Calculated properties

Task: estimate the DFT-r2SCAN result for BaAg₂O₃ (Pmmn).
Answer: unscreened Drude plasma energy 3.72 eV, lowest principal unscreened plasma frequency 0.29 eV, energy of the lowest plasmon mode 2.92 eV, onset of interband transitions 2.99 eV, width of the transparent region above the plasmon frequency 0.07 eV and opaque-surface solar absorptance α_sol 58 %

Q: What does r²SCAN+U shifted to the HSE06 gap give for SrNi₂TeO₆ (R3)?
A: The optical absorption edge at 1 μm⁻¹ (direct transitions only) is 4.17 eV, the computed absorption onset relative to the band gap is 0.53 eV, the optical absorption edge at 10 μm⁻¹ (direct transitions only) is 4.38 eV, the direct contribution to the absorption coefficient at 589 nm is 0.00 per μm and the ideal PCE at 0.5 μm absorber thickness (direct transitions only) is 0.0 %.

Q: What does DFT-r2SCAN give for NaW₂O₅(AsO₄) (P2₁2₁2₁)?
A: The ratio of bulk to shear moduli (K/G) is 1.37, the longitudinal sound velocity v_L is 4.13 km s⁻¹, the speed of sound (transverse waves) is 2.51 km s⁻¹, the Debye velocity is 2.77 km s⁻¹, the Debye temp. is 346 K and the minimal lattice thermal conductivity (k_min) is 0.89 W m⁻¹ K⁻¹.

Task: estimate the r²SCAN shifted to the HSE06 gap result for Fr3(SO4)2 (C2/m).
Answer: computed absorption onset relative to the band gap 0.00 eV, optical absorption edge at 10 μm⁻¹ (direct transitions only) 0.58 eV, direct contribution to the absorption coefficient at 589 nm 0.00 per μm and ideal PCE at 0.5 μm absorber thickness (direct transitions only) 7.0 %

Task: estimate the r²SCAN+rVV10 result for Cs2CrSe2S (C2/c).
Answer: volume 32.5 Å³/atom

Task: estimate the r²SCAN+U result for CuCrF₅ (C2/c).
Answer: mean atoms-in-molecules (AIM) charge on Cu 1.51 e, mean atoms-in-molecules (AIM) charge on Cr 2.10 e and mean atoms-in-molecules (AIM) charge on F -0.72 e

Task: estimate the r²SCAN+rVV10 result for Ca₃Sb₄ (Fdd2).
Answer: Fermi-level density of states 0.23 per eV per atom

Q: What does DFT-r2SCAN give for TiNbMnCo (P4mm)?
A: The absorptive part of the interband relative permittivity at 3 eV is 29 and the absorptive part of the interband relative permittivity at 5 eV is 13.

Task: estimate the r²SCAN+rVV10 result for CsTl₃Po₂ (Immm).
Answer: volume 40.9 Å³/atom

Task: estimate the r²SCAN+rVV10 result for K₃SbCl₇ (Cm).
Answer: minimum Sb–Cl interatomic distance 2.47 Å and minimum K–Cl interatomic distance 2.93 Å

Task: estimate the DFT-r2SCAN result for ZrTiZnAl (P4mm).
Answer: stiffness matrix element C11 162 GPa, stiffness matrix element C12 79.9 GPa, stiffness matrix element C13 89.7 GPa, stiffness matrix element C33 149 GPa, stiffness matrix element C44 102 GPa and stiffness matrix element C66 48.5 GPa

Task: estimate the DFT-HSE06 result for (NH₄)₂Co[B₆O₇(OH)₆]₂·4H₂O (P1̄).
Answer: computed band gap 5.14 eV

Q: What does r²SCAN+U give for Li₅Ni₃Mn₂O₁₀ (P1̄)?
A: The net spin moment is 0.00 μB per atom.

Q: What does r²SCAN + SOC give for NbCoB (P-62m)?
A: The Co orbital moment for magnetization along the c axis is 0.037 μ_B and the Co orbital moment for magnetization along the a axis is 0.045 μ_B.

Task: estimate the DFT-r2SCAN result for Ti₆ZnAl (P4/mmm).
Answer: absorptive part of the interband relative permittivity at 0.5 eV 75, absorptive part of the interband relative permittivity at 0.75 eV 62, absorptive part of the interband relative permittivity at 1 eV 48, absorptive part of the interband relative permittivity at 1.25 eV 35, absorptive part of the interband relative permittivity at 1.5 eV 30 and absorptive part of the interband relative permittivity at 2 eV 21

Q: What does DFT-r2SCAN give for SrLaZn₂Si₂ (P3̄m1) (remark: metallic, and in good metals electrons carry most of the heat)?
A: The electronic contribution to the thermal conductivity at 300 K (Wiedemann–Franz law) is 9.7 W m⁻¹ K⁻¹, the ratio of bulk to shear moduli (K/G) is 1.32, the longitudinal sound velocity v_L is 5.19 km s⁻¹, the speed of sound (transverse waves) is 3.19 km s⁻¹, the Debye velocity is 3.52 km s⁻¹, the Debye temp. is 367 K and the minimal lattice thermal conductivity (k_min) is 0.79 W m⁻¹ K⁻¹.

Task: estimate the r²SCAN+U result for Ag₃Ni₃PtO₈ (C2/m).
Answer: density of states at the Fermi level with spin-orbit coupling 0.25 per eV per atom

Task: estimate the DFT-r2SCAN result for Ba3AlHO4 (Pnma).
Answer: pressure coefficient of the band gap dE_g/dP -2.1 meV/GPa, computed dE_g/d ln V 0.15 eV, computed direct-gap volume deformation potential a_V 0.64 eV and bulk modulus B 71.2 GPa

Task: estimate the r²SCAN + SOC result for RbTi₃NbO₉ (Pmn2₁).
Answer: spin-orbit-induced spin splitting in the valence band 0.00 meV and conduction-electron spin splitting 0.00 meV

Q: What does DFT-r2SCAN give for La₆C₂O₂N (C2/m)?
A: The La 5d PDOS at E_F (states/eV/La atom) is 0.49, the La 4f PDOS at E_F (states/eV/La atom) is 0.049, the C 2p PDOS at E_F (states/eV/C atom) is 0.080, the O 2p PDOS at E_F (states/eV/O atom) is 0.030 and the N 2p PDOS at E_F (states/eV/N atom) is 0.035.

Task: estimate the DFT-r2SCAN result for FeGe₂ (C2/m).
Answer: stiffness matrix element C11 245 GPa, stiffness matrix element C12 66.3 GPa, stiffness matrix element C13 53.0 GPa, stiffness matrix element C22 133 GPa, stiffness matrix element C23 78.8 GPa and stiffness matrix element C33 199 GPa

Task: estimate the r²SCAN+rVV10 result for RbYSeS (P6₃mc).
Answer: m_e* (DOS) 1.4 m_e, conduction band effective density of states N_c at 300 K 4e+19 cm^-3, energy difference between the first and second conduction bands 0.22 eV, m_h* 1.0 m_e, hole DOS effective mass 3.3 m_e and N_V (300 K) 1.5e+20 cm^-3

Q: What does r²SCAN shifted to the HSE06 gap give for Rb₃Dy₂HoO₆ (C2/m) (remark: 4f levels left out)?
A: The optical absorption edge at 1 μm⁻¹ (direct transitions only) is 5.25 eV, the computed absorption onset relative to the band gap is 0.17 eV, the optical absorption edge at 10 μm⁻¹ (direct transitions only) is 5.56 eV, the direct contribution to the absorption coefficient at 589 nm is 0.00 per μm and the ideal PCE at 0.5 μm absorber thickness (direct transitions only) is 0.0 %.

Q: What does DFT-r2SCAN give for Hf₃Zn₃C (Fd3̄m)?
A: The V_zz(Hf) is -31.2 ×10²¹ V/m², the EFG asymmetry parameter η at the Hf site is 0.18, the unsigned quadrupole coupling constant (QCC) of Hf is 2541 MHz, the position of the highest-frequency peak in the hafnium NQR spectrum is 543 MHz, the V_zz(C) is -0.41 ×10²¹ V/m² and the EFG asymmetry parameter η at the C site is 0.00.

Task: estimate the r²SCAN+rVV10 result for SrLaCuTe₂S (Cmcm).
Answer: V_zz(Sr) 1.63 ×10²¹ V/m², EFG asymmetry parameter η at the Sr site 0.97, unsigned quadrupole coupling constant (QCC) of Sr 12.0 MHz, position of the highest-frequency peak in the strontium NQR spectrum 1.85 MHz, V_zz(La) -4.99 ×10²¹ V/m² and EFG asymmetry parameter η at the La site 0.14

Task: estimate the DFT-r2SCAN result for CaPd2Sn2 (P4/nmm).
Answer: color coordinate L* 86, CIELAB a* (+ red, − green) -2, b* (CIELAB color) 19 and chroma (C*_ab) 19

Q: What does DFT-r2SCAN give for Chevrel-phase PrMo₆Se₈?
A: The Re(ε) at 633 nm is 18 and the ε″(633 nm) is 11.

Q: What does r²SCAN+rVV10 give for Y5C2I9 (P21/c)?
A: The formation enthalpy is -1.43 eV/atom.

Task: estimate the r²SCAN+U+rVV10 result for CsMnInI₄ (P2₁/m).
Answer: minimum Mn–I interatomic distance 2.68 Å, minimum In–I interatomic distance 3.39 Å and minimum Cs–I interatomic distance 3.75 Å

Task: estimate the DFT-r2SCAN result for Sr₄Al₅ (P6₃/mmc).
Answer: aluminum 3p occupation number per atom 2.7 and mean energy of the filled aluminum 3p states measured from the Fermi level -2.30 eV

Task: estimate the DFT-r2SCAN result for Ti7Rh4Ir2B8 (Pm).
Answer: average volume of titanium atoms by Bader partitioning 8.6 Å^3, average volume of rhodium atoms by Bader partitioning 16.3 Å^3, average volume of iridium atoms by Bader partitioning 18.2 Å^3 and average volume of boron atoms by Bader partitioning 9.0 Å^3

Task: estimate the DFT-r2SCAN result for ScPt₂Ga (I4/mmm).
Answer: worst-axis ρ_0λ 53.4 ×10⁻¹⁶ Ω m²